{"formula": "In₂Ga₄As₃Sb₃", "sg": "No. 157", "case": "Pb replacing In, sublattice concentration 1/6", "xc": "GAM", "remark": "doubtful", "net spin magnetisation per cell [μ_B]": 0.470, "largest local spin magnetic moment μ_spin [μ_B]": 0.046}
{"formula": "CsCuBr₃ (cesium copper tribromide)", "sg": "No. 20", "case": "neutral vacancy on the Cu sublattice, calculated in a cell of 40 atoms", "xc": "DFT-PBEsol", "remark": "doubtful", "net spin magnetisation per cell [μ_B]": 0.365, "largest local spin magnetic moment μ_spin [μ_B]": 0.319}
{"formula": "BaMnS₂O₈", "sg": "No. 148", "case": "neutral interstitial H atom, calculated in a cell of 36 atoms", "xc": "DFT-r2SCAN", "net spin magnetisation per cell [μ_B]": 14.01, "largest local spin magnetic moment μ_spin [μ_B]": 4.249}
{"formula": "Sc2S2BrI", "case": "neutral Sc vacancy (next to 2 I and 4 S) in a sheet, 36-atom cell", "xc": "r2SCAN+D3(BJ)", "net spin magnetisation per cell [μ_B]": 1, "largest local spin magnetic moment μ_spin [μ_B]": 0.161}
{"formula": "MgCN₂ (magnesium cyanamide)", "sg": "No. 122", "case": "B replacing C, sublattice concentration 1/8", "xc": "DFT (LDA)", "net spin magnetisation per cell [μ_B]": 1, "largest local spin magnetic moment μ_spin [μ_B]": 0.274}
{"formula": "diamond cubic silicon", "case": "substitutional Co atom, sublattice concentration 1/32", "xc": "vdW-DF2", "net spin magnetisation per cell [μ_B]": 1, "largest local spin magnetic moment μ_spin [μ_B]": 0.601}
{"formula": "ordered Cs₀.₂Rb₀.₈I", "sg": "No. 166", "case": "Sr replacing Rb (site 2 of 2), sublattice concentration 1/12", "xc": "DFT-r2SCAN", "remark": "doubtful: the moment doesn't fit the electron count, so bands are partly filled on this k-mesh", "net spin magnetisation per cell [μ_B]": 0.555, "largest local spin magnetic moment μ_spin [μ_B]": 0.030}
{"formula": "Cu₂ZnSnSe₄ (CZTSe)", "sg": "No. 121", "case": "vanadium replacing Cu, sublattice concentration 1/8", "xc": "DFT-PBEsol", "remark": "doubtful: the moment doesn't fit the electron count, so bands are partly filled on this k-mesh", "net spin magnetisation per cell [μ_B]": 2.432, "largest local spin magnetic moment μ_spin [μ_B]": 1.950}
{"formula": "SrB₂S₄", "sg": "No. 9", "case": "N replacing S (site 2 of 4), sublattice concentration 1/24", "xc": "DFT-PBEsol", "net spin magnetisation per cell [μ_B]": 1}
{"formula": "CaSnO3", "sg": "R-3", "case": "Gd substituting for Ca, 12.5% Gd", "xc": "DFT-r2SCAN", "remark": "doubtful", "net spin magnetisation per cell [μ_B]": 7.014, "largest local spin magnetic moment μ_spin [μ_B]": 6.907}
{"formula": "Pb₃Hf₂TiO₉", "sg": "No. 156", "case": "vanadium replacing Hf (site 1 of 2), sublattice concentration 1/4", "xc": "DFT-PBEsol", "net spin magnetisation per cell [μ_B]": 1, "largest local spin magnetic moment μ_spin [μ_B]": 0.886}
{"formula": "ordered In₀.₂Al₀.₈N", "sg": "No. 82", "case": "Ge replacing N (next to 3 Al and 1 In), sublattice concentration 1/20", "xc": "AM05", "net spin magnetisation per cell [μ_B]": 0.997, "largest local spin magnetic moment μ_spin [μ_B]": 0.277}
{"formula": "VMoO₅ (vanadyl molybdate)", "sg": "No. 85", "case": "Cr replacing vanadium, sublattice concentration 1/4", "xc": "r2SCAN+rVV10", "net spin magnetisation per cell [μ_B]": 5}
{"formula": "WMo₂VTe₈", "sg": "No. 156", "case": "neutral Te self-interstitial, calculated in a cell of 36 atoms", "xc": "DFT-r2SCAN", "net spin magnetisation per cell [μ_B]": 3, "largest local spin magnetic moment μ_spin [μ_B]": 1.334}
{"formula": "K₄AuCuAs₂", "sg": "No. 12", "case": "Hg replacing Au, sublattice concentration 1/4", "xc": "DFT (LDA)", "remark": "doubtful", "net spin magnetisation per cell [μ_B]": 0.490, "largest local spin magnetic moment μ_spin [μ_B]": 0.049}
{"formula": "Ag2ZnCl4", "sg": "I-4", "case": "Se substituting for Cl, 3.12% Se", "xc": "DFT (LDA)", "net spin magnetisation per cell [μ_B]": 1, "largest local spin magnetic moment μ_spin [μ_B]": 0.505}
{"formula": "CN", "sg": "No. 58", "case": "Be replacing N, dopant: Be, 6.25%", "xc": "DFT-r2SCAN", "net spin magnetisation per cell [μ_B]": 1, "largest local spin magnetic moment μ_spin [μ_B]": 0.191}
{"formula": "ordered Cs₀.₅K₀.₅InI₂", "sg": "No. 10", "case": "neutral vacancy on the I sublattice (next to 1 Cs, 3 In and 2 K), calculated in a cell of 32 atoms", "xc": "DFT-PBEsol", "net spin magnetisation per cell [μ_B]": 1, "largest local spin magnetic moment μ_spin [μ_B]": 0.144}
{"formula": "Mn₅Si₃", "sg": "No. 193", "case": "Cu replacing Mn (15-fold site), sublattice concentration 1/20", "xc": "HSEsol", "remark": "doubtful: the cells may be in different spin or electronic states, so their differences needn't come from the stated change", "net spin magnetisation per cell [μ_B]": 59.14}
{"formula": "K₃AuSe₂", "sg": "No. 167", "case": "neutral vacancy on the K sublattice, calculated in a cell of 24 atoms", "xc": "DFT-PBEsol", "net spin magnetisation per cell [μ_B]": 0.999, "largest local spin magnetic moment μ_spin [μ_B]": 0.077}
{"formula": "LiSrCuF₆", "sg": "No. 149", "case": "Br replacing F, sublattice concentration 1/18", "xc": "LDA+U", "net spin magnetisation per cell [μ_B]": 6, "largest local spin magnetic moment μ_spin [μ_B]": 1.104}
{"formula": "ordered In₀.₂₅Ga₀.₇₅As₀.₅Sb₀.₅", "sg": "No. 5", "case": "Ti replacing In, sublattice concentration 1/4", "xc": "DFT-r2SCAN", "net spin magnetisation per cell [μ_B]": 1, "largest local spin magnetic moment μ_spin [μ_B]": 0.870}
{"formula": "InGaAl₄P₆", "sg": "No. 156", "case": "neutral vacancy on the Al sublattice (site 4 of 4), calculated in a cell of 48 atoms", "xc": "DFT-r2SCAN", "remark": "doubtful: the moment doesn't fit the electron count, so bands are partly filled on this k-mesh", "net spin magnetisation per cell [μ_B]": 1.222, "largest local spin magnetic moment μ_spin [μ_B]": 0.374}
{"formula": "YSc2InN4", "sg": "P2/m", "case": "neutral N vacancy (next to 2 In, 3 Sc and 1 Y), 32-atom cell", "xc": "rev-vdW-DF2", "remark": "doubtful", "net spin magnetisation per cell [μ_B]": 0.314, "largest local spin magnetic moment μ_spin [μ_B]": 0.016}